{"formula": "α-Ga2O3", "sg": "R-3c", "case": "Si on O's site", "xc": "r2SCAN with HSE06 band edges", "remark": "a charge may not be stable; a further charge may be stable", "lowest stable charge [e]": -2}
{"formula": "InAl7N8", "sg": "Cm", "case": "Er on In's site, an ordered alloy", "xc": "DD-RSH-CAM", "lowest stable charge [e]": 0.00}
{"formula": "sphalerite ZnSe", "case": "phosphorus incorporated on the zinc sublattice (P_Zn)", "xc": "HSE06", "lowest stable charge [e]": -1}
{"formula": "alpha-AlF₃", "case": "interstitial carbon (Cᵢ)", "xc": "HSE06", "remark": "a lower state may be missing; a further charge may be stable; this method missed its lab check", "lowest stable charge [e]": -2}
{"formula": "ferroelectric LiNbO₃", "case": "lanthanum incorporated on the lithium sublattice (La_Li)", "xc": "r2SCAN with HSE06 band edges", "remark": "a further charge may be stable", "lowest stable charge [e]": 1}
{"formula": "Ge₄Se₃S", "sg": "P1̄, No. 2", "case": "carbon incorporated on the germanium sublattice (C_Ge), atomically ordered alloy, substitution at the 2i Wyckoff site, 3 neighbouring Se atoms, average site–Se distance 2.55 Å", "xc": "r2SCAN+rVV10 with HSE06 band edges", "lowest stable charge [e]": 0.00}
{"formula": "3R-MoS₂", "case": "arsenic incorporated on the molybdenum sublattice (As_Mo)", "xc": "HSE06", "remark": "a charge may not be stable; this method missed its lab check", "lowest stable charge [e]": -2}
{"formula": "α-GeTe", "case": "ruthenium incorporated on the germanium sublattice (Ru_Ge)", "xc": "r2SCAN+rVV10 with HSE06 band edges", "remark": "a charge may not be stable; a further charge may be stable; this method missed its lab check", "lowest stable charge [e]": -4}
{"formula": "B4C", "sg": "Cm", "case": "interstitial Si", "xc": "DD-RSH-CAM", "remark": "a lower state may be missing; the guest may have taken a host atom's site; this method missed its lab check", "lowest stable charge [e]": -2}
{"formula": "ZrSiO4", "sg": "I41/amd", "case": "Ti on Zr's site", "xc": "r2SCAN with HSE06 band edges", "remark": "the carriers may be the host's own; a charge may not be stable; this method missed its lab check", "lowest stable charge [e]": -2}
{"formula": "ferroelectric orthorhombic ZrO₂", "case": "platinum incorporated on the zirconium sublattice (Pt_Zr)", "xc": "DD-RSH-CAM", "lowest stable charge [e]": -4}
{"formula": "4H-SiC", "sg": "P6₃mc, No. 186", "case": "calcium incorporated on the silicon sublattice (Ca_Si), Wyckoff 2a site, 4-fold coordinated by C, mean neighbour distance 1.88 Å", "xc": "DD-RSH-CAM", "remark": "a further charge may be stable", "lowest stable charge [e]": -2}
{"formula": "In₄AsP₃", "sg": "P4̄3m, No. 215", "case": "oxygen incorporated on the phosphorus sublattice (O_P), ordered alloy", "xc": "DD-RSH-CAM", "remark": "a charge may not be stable; this method missed its lab check", "lowest stable charge [e]": -1}
{"formula": "wurtzite CdS", "case": "germanium incorporated on the sulfur sublattice (Ge_S)", "xc": "DD-RSH-CAM", "remark": "a further charge may be stable; a charge may not be stable", "lowest stable charge [e]": -2}
{"formula": "ScAl7N8", "sg": "Cm", "case": "Ru on Al's site, an ordered alloy, on the 2a site with 4 N neighbours at a mean 1.91 Å", "xc": "DD-RSH-CAM", "lowest stable charge [e]": -2}
{"formula": "rhombohedral Sb2Te3", "sg": "R-3m", "case": "interstitial Ru", "xc": "DD-RSH-CAM", "remark": "a lower state may be missing; a charge may not be stable; a further charge may be stable; this method missed its lab check", "lowest stable charge [e]": -2}